DFT results

At the DFT-PBEsol level, hexagonal Co (cobalt metal) (P6<sub>3</sub>/mmc, #194) (uniaxial tension along [0001] superimposed on a constant hydrostatic pressure of 4 GPa, other stress components relaxed, stress and strain relative to the hydrostatic state) shows an enthalpy change ΔH at a tensile strain of 1% of 1.4 meV/atom, an enthalpy change ΔH at a tensile strain of 2.5% of 8.3 meV/atom, an enthalpy change ΔH at a tensile strain of 5% of 31.4 meV/atom, an enthalpy change ΔH at a tensile strain of 7.5% of 66.2 meV/atom and an enthalpy change ΔH at a tensile strain of 10% of 110.6 meV/atom.